When the reaction F(g) → F(surface) on F-adsorbed Cu(111) (θ = 1.5 F/nm², initially adsorbate-free surface) (lateral cell area of 0.66 nm²) is calculated with rev-vdW-DF2//r2SCAN+rVV10 (remark: r2SCAN+rVV10 missed its lab check), the average reaction energy from zero to this coverage is -3.98 eV.
When an O atom (bonded to 2 In and 2 Zn; 3.37 Å from the defect) at interstitial H (charge +1; as a hydroxyl; nearest metals Zn at 2.4 Å, Zn at 2.5 Å, Zn at 2.5 Å, In at 2.7 Å and Ga at 2.9 Å) in non-crystalline InGaZnO₄ is calculated with r2SCAN (remark: not checked against measurements; a learned potential made the glass; without the cell's charged background, about 0.2 eV higher per unit of positive charge; with the core hole its sign may differ), the initial-state ΔBE(O 1s) vs. the O mean in the defect-free film is -0.06 eV and the ΔEB(O 1s, initial state) with respect to the same site in the defect-free cell is 0.04 eV.
We ran LDA on tetragonal (P42/nmc) HfO2 with uncompensated vacancies on 6.25% of the O sites (stress-free, Hf32O60 cell) (remark: the same calculation in r2SCAN+rVV10 missed its lab check; the tetragonal cell is distorted, and is tetragonal only on average) and found that its E − E_Pca2_1 is 45.2 meV per formula unit.
We ran ωB97X-D3(BJ) on gaseous Al(NEtMe)3⁺ (doublet, cation of: tris(ethylmethylamido)aluminium) and found that its stockholder (Hirshfeld) charge on Al is 0.61 e, its least positive Hirshfeld charge on one ethylmethylamido ligand is -0.07 e, its most positive Hirshfeld charge on one ethylmethylamido ligand is 0.51 e, its Hirshfeld ρs(Al) is 0.03, its lowest Hirshfeld spin population on one ethylmethylamido ligand is 0.01 and its highest Hirshfeld spin population on one ethylmethylamido ligand is 0.94.
We ran r2SCAN on an interstitial Al atom in a-SiO₂ with an OH:Si ratio of 1:6 (charge +1 e, most stable site in each amorphous cell, cell-averaged) (remark: this method missed its lab check; the glass is a bond-switching model) and found that its shortest Al–X distance (X = any atom) is 1.60 angstrom.
When MeOH adsorbed on W(110), with half a layer of O in threefold hollows (2×1) (intact molecule, surface coverage 0.88 nm^-2) is calculated with rev-vdW-DF2, the shortest O-W bond length between adsorbate and surface is 2.27 angstrom.
We ran LAK on r2SCAN geometries on a Ga atom (bonded to 4 O; to 5 O without the defect; 2.81 Å from the defect) at interstitial H (charge +1; as a hydroxyl; nearest metals In at 2.6 Å, In at 2.6 Å, In at 2.7 Å, Ga at 2.8 Å and Ga at 2.9 Å) in a-InGaZnO (In:Ga:Zn = 3:1:2) (remark: such values missed their lab check; a learned potential made the glass) and found that its ⁷¹Ga quadrupole coupling C_Q (eQV_zz/h) is 21.1 MHz.
We ran r2SCAN on r2SCAN+rVV10 geometries on an N atom (in C2H6N; bonded to 2 C, and to Ti of the surface) of the adsorbed product of the step Hf(NMe2)4 → Hf(NMe2)3* + NMe2* on clean anatase TiO₂(101) surface (θ = 0.86 nm⁻²) (remark: the product may have lower forms) and found that its Bader charge on N in the ground state is -1.21 e, its net Bader charge of the core-ionized nitrogen atom, core-hole charge included is -1.17 e and its screening electrons gained by the adsorbate with the core hole (Bader count, which overstates charge transfer) is 0.37.